DFT results

Within r2SCAN meta-GGA, tetragonal SnNa2GeO5 (P4/nmm) is found to have a mean Bader basin volume (Na) of 8.2 Å³, a mean Bader basin volume (Sn) of 12.0 Å³, a mean Bader basin volume (Ge) of 7.7 Å³ and a mean Bader basin volume (O) of 16.3 Å³.
tetragonal BeRh5Sc2B2 (P4/mbm) was studied in r2SCAN meta-GGA, where its calculated band gap equals 0.00 eV.
Within r2SCAN meta-GGA, orthorhombic AgCo5Y12 (Immm) is found to have a field gradient Vzz (Ag) of 2.66 ×10²¹ V/m² and a field gradient's asymmetry (Ag) of 0.31.
NdCoIn5 (P4/mmm) was studied in r2SCAN meta-GGA, where its plasma frequency equals 4.15 eV, its rms Fermi velocity equals 6.98 ×10⁵ m/s, its resistivity times mean free path equals 20.4 ×10⁻¹⁶ Ω m², its lowest plasma frequency equals 3.28 eV, its highest plasma frequency equals 4.53 eV and its resistivity times mean free path along best axis equals 17.4 ×10⁻¹⁶ Ω m².
Within r2SCAN meta-GGA, Ca5Ni3 (I4/mcm) is found to have a volume of 24.6 Å³/atom.
Within r2SCAN meta-GGA, hexagonal TlPdTb (P-62m) is found to have a nearest neighbours (Pd–Tl) of 2.82 Å and a nearest neighbours (Tb–Pd) of 3.04 Å.
rhombohedral Pa3LiNa4S8 (R-3m) was studied in r2SCAN meta-GGA, where its plasma frequency equals 0.84 eV, its rms Fermi velocity equals 1.26 ×10⁵ m/s, its resistivity times mean free path equals 96.7 ×10⁻¹⁶ Ω m², its lowest plasma frequency equals 0.67 eV, its highest plasma frequency equals 0.92 eV and its resistivity times mean free path along best axis equals 83.0 ×10⁻¹⁶ Ω m².
Within r2SCAN meta-GGA, tetragonal Au2PdMg3 (P4/mmm) (remark: metallic, and in good metals electrons carry most of the heat) is found to have a bulk over shear modulus of 2.66, a longitudinal sound speed of 3.92 km/s, a transverse sound speed of 1.96 km/s, a mean sound speed of 2.20 km/s, a Debye temperature of 255 K and a minimum lattice thermal conductivity of 0.66 W/(m K).
Within r2SCAN meta-GGA, hexagonal NbNaSeS (P63mc) is found to have a quadrupole coupling size (S) of 3.04 MHz and a highest NQR line (S) of 1.52 MHz.
tetragonal ordered Ni7Ge0.5Si0.5 (P4/mmm) was studied in r2SCAN meta-GGA, where its net moment equals 0.48 μB/atom.
Within r2SCAN meta-GGA, orthorhombic W3B (Cmcm) is found to have an absorption of a small sphere in water (400 to 700 nm) of 10 μm²/μm³ and an absorption of a small sphere in water (700 to 1350 nm) of 4.1 μm²/μm³.
orthorhombic Ga3ZnHf2 (Cmmm) was studied in r2SCAN meta-GGA, where its states at the Fermi level per eV per atom of its element (Hf 5d) equals 0.65, its states at the Fermi level per eV per atom of its element (Zn 3d) equals 0.011, its states at the Fermi level per eV per atom of its element (Ga 4s) equals 0.030 and its states at the Fermi level per eV per atom of its element (Ga 4p) equals 0.18.
Within r²SCAN+rVV10, Cs2Sc2USe6 (C2/m) is found to have a calculated band gap of 0.86 eV.
tetragonal Al2InCa5 (I4/mcm) was studied in r2SCAN meta-GGA, where its elastic constant (C11) equals 48.0 GPa, its elastic constant (C12) equals 24.5 GPa, its elastic constant (C13) equals 22.0 GPa, its elastic constant (C33) equals 40.8 GPa, its elastic constant (C44) equals 23.8 GPa and its elastic constant (C66) equals 30.3 GPa.
Within r2SCAN meta-GGA, orthorhombic SnPtCuS4 (Imma) is found to have a mean Bader basin volume (Cu) of 14.7 Å³, a mean Bader basin volume (Pt) of 16.6 Å³, a mean Bader basin volume (Sn) of 14.6 Å³ and a mean Bader basin volume (S) of 22.1 Å³.
HfZrMnIr (F-43m) was studied in r2SCAN meta-GGA, where its mean Bader charge (Hf) equals 1.53 e, its mean Bader charge (Zr) equals 1.56 e, its mean Bader charge (Mn) equals -0.61 e and its mean Bader charge (Ir) equals -2.47 e.